DFT (r2SCAN) gives a C vacancy with added 2 H near the interface of SiO2 on the polar faces of 4H-SiC (at a depth of 3.8 Å in 4H-SiC, measured from interface 1 between its Si face (0001) and SiO₂) (remark: one site in one model; not checked against measurements) a binding energy (positive if bound) relative to 2 free H atoms (charge +2 before and after) of 5.02 eV, a binding energy (positive if bound) relative to 2 free H atoms (charge +1 before and after) of 5.03 eV, a binding energy (positive if bound) relative to 2 free H atoms (charge 0 before and after) of 5.11 eV, a binding energy (positive if bound) relative to 2 free H atoms (charge -1 before and after) of 4.72 eV, a binding energy (positive if bound) relative to 2 free H atoms (charge -2 before and after) of 4.39 eV and a binding energy (positive if bound) relative to 2 free H atoms (Fermi level at the VBM of 4H-SiC) of 5.02 eV.

DFT (r2SCAN) gives an N vacancy with 2 H atoms added near the interface between Si₃N₄ and the polar faces of Al₀.₂₅Ga₀.₇₅N (within Al₀.₂₅Ga₀.₇₅N at 1.4 Å from interface 1, formed by Si₃N₄ and the metal-polar (0001) surface of Al₀.₂₅Ga₀.₇₅N) (remark: one site in one model; its depth differs with its charge; not checked against measurements) a binding energy (positive if bound) relative to 2 free H atoms (charge +1 before and after) of 4.39 eV, a binding energy (positive if bound) relative to 2 free H atoms (charge 0 before and after) of 3.93 eV and a binding energy (positive if bound) relative to 2 free H atoms (Fermi level at the CBM of Al0.25Ga0.75N) of 4.09 eV.

hybrid DFT (HSE06) gives a V_N carrying 2 extra H atoms near the Al₂O₃/GaN(0001) heterointerface (6.2 Å inside GaN from interface 2, Al₂O₃/GaN on the (0001̄) N face) (remark: one site in one model; the passivant doesn't stay bonded at the defect; not checked against measurements) a binding energy (positive if bound) relative to 2 free H atoms (charge +3 before and after) of 5.12 eV and a binding energy (positive if bound) relative to 2 free H atoms (Fermi level at the VBM of GaN) of 5.12 eV.

hybrid DFT (HSE06) predicts that an O vacancy with added 2 H near the interface of orthorhombic HfO2(100) on amorphous SiO2 (0.7 Å into the orthorhombic HfO2 from interface 1) (remark: one site in one model; a lower state of another sort isn't counted; the passivant doesn't stay bonded at the defect; its depth differs with its charge; not checked against measurements) has a binding energy (positive if bound) relative to 2 free H atoms (Fermi level at the VBM of orthorhombic HfO2) of 10.28 eV.